Calculated properties

Formula  Space group  System  observed  Theory  Result
Ba2SnS4  Pnma  -  Ba2SnS4 (α, modified β-K2SO4 type, P21/c): density 4.09 g/cm³  r²SCAN  calculated density 4.14 g/cm^3; decomposition energy ΔE_d (compound minus competing phases) 33 meV atom⁻¹; cohesive energy of the solid 4.39 eV per atom
rhombohedral BN  -  -  density 2.25 g/cm³ (rhombohedral); BN (phase not stated): cohesive energy 1299 kJ/mol (heats of formation)  r²SCAN  calculated density 2.22 g/cm^3; decomposition energy ΔE_d (compound minus competing phases) -1220 meV atom⁻¹; cohesive energy of the solid 6.87 eV per atom
CuGeO₃  I4₁/amd  -  CuGeO3 (Pmma): density 5.11 g/cm³  r²SCAN+U+rVV10  calculated density 5.45 g/cm^3
Hf₂Ta₂Cu₂Ge₂Si₄SeS  P4/nmm  -  -  r²SCAN  calculated density 9.11 g/cm^3; decomposition energy ΔE_d (compound minus competing phases) 47 meV atom⁻¹; cohesive energy of the solid 5.53 eV per atom; density of states at the Fermi level 0.16 per eV per atom
SrAs₂O₆  P3̄1m  -  -  SCAN  calculated density 4.97 g/cm^3
FeAl₇Nb₈O₃₂  Pm  -  -  r²SCAN  calculated density 4.37 g/cm^3; decomposition energy ΔE_d (compound minus competing phases) 5 meV atom⁻¹; cohesive energy of the solid 6.59 eV per atom
NiZr₁₉Br₁₉  R3̄  -  -  r²SCAN+rVV10  calculated density 5.75 g/cm^3; decomposition energy ΔE_d (compound minus competing phases) 87 meV atom⁻¹; cohesive energy of the solid 4.84 eV per atom; density of states at the Fermi level 0.16 per eV per atom
SiBCP  Pmn2₁  -  -  r²SCAN+rVV10  calculated density 3.08 g/cm^3; cohesive energy of the solid 5.93 eV per atom
TlNdS₂  R3̄m  -  -  r²SCAN+rVV10  calculated density 6.20 g/cm^3; decomposition energy ΔE_d (compound minus competing phases) -9 meV atom⁻¹
Sc₅O₇  C2/m  -  -  r²SCAN  calculated density 4.27 g/cm^3; decomposition energy ΔE_d (compound minus competing phases) 57 meV atom⁻¹; cohesive energy of the solid 7.03 eV per atom; density of states at the Fermi level 0.12 per eV per atom
KLi₄Ti₄Ga₆  P4/mmm  spin polarisation off  -  r²SCAN+rVV10  calculated density 3.94 g/cm^3; cohesive energy of the solid 3.38 eV per atom; density of states at the Fermi level 0.486 per eV per atom
RbNaLu2O4  P-6m2  -  -  r²SCAN  calculated density 7.37 g/cm^3; decomposition energy ΔE_d (compound minus competing phases) 17 meV atom⁻¹; cohesive energy of the solid 5.72 eV per atom
Na3Li12ScV15O45(BO3)  P1  -  -  PBEsol  calculated density 3.01 g/cm^3; decomposition energy ΔE_d (compound minus competing phases) 31 meV atom⁻¹
Nb3I6F  Cmce  -  -  r²SCAN+rVV10  calculated density 5.31 g/cm^3; decomposition energy ΔE_d (compound minus competing phases) 29 meV atom⁻¹; cohesive energy of the solid 3.93 eV per atom
MoTe  P6₃/m  -  -  LDA  calculated density 5.04 g/cm^3; decomposition energy ΔE_d (compound minus competing phases) 58 meV atom⁻¹; density of states at the Fermi level 0.45 per eV per atom
Co3NiSi8  Pm-3m  -  -  LDA  calculated density 5.18 g/cm^3; decomposition energy ΔE_d (compound minus competing phases) -10 meV atom⁻¹; density of states at the Fermi level 0.27 per eV per atom
V₅MoNi₂  P4̄m2  -  -  r²SCAN  calculated density 7.59 g/cm^3; cohesive energy of the solid 4.92 eV per atom; density of states at the Fermi level 1.245 per eV per atom
Nb5C4N  I4/m  -  -  r²SCAN  calculated density 7.83 g/cm^3; decomposition energy ΔE_d (compound minus competing phases) 30 meV atom⁻¹; cohesive energy of the solid 7.49 eV per atom; density of states at the Fermi level 0.37 per eV per atom
AsS₃  R3̄c  -  -  r²SCAN+rVV10  calculated density 2.58 g/cm^3; decomposition energy ΔE_d (compound minus competing phases) 68 meV atom⁻¹; cohesive energy of the solid 3.11 eV per atom
MgHfB₄  P6/mmm  -  -  r²SCAN  calculated density 6.93 g/cm^3; cohesive energy of the solid 6.07 eV per atom; density of states at the Fermi level 0.112 per eV per atom
CaPdO₂  P4/mmm  -  -  r²SCAN+rVV10  calculated density 5.93 g/cm^3; decomposition energy ΔE_d (compound minus competing phases) 168 meV atom⁻¹; cohesive energy of the solid 4.94 eV per atom; density of states at the Fermi level 0.40 per eV per atom
Cu₈Mo₃SO₁₉F  Pm  -  -  HSE06  calculated density 4.34 g/cm^3; decomposition energy ΔE_d (compound minus competing phases) 83 meV atom⁻¹
La4Pd2ThTe8  Pm  -  -  r²SCAN+rVV10  calculated density 7.04 g/cm^3; decomposition energy ΔE_d (compound minus competing phases) 58 meV atom⁻¹; cohesive energy of the solid 5.00 eV per atom
TiVSbO₆  P4₂nm  -  -  r²SCAN+U  calculated density 5.38 g/cm^3; decomposition energy ΔE_d (compound minus competing phases) 9 meV atom⁻¹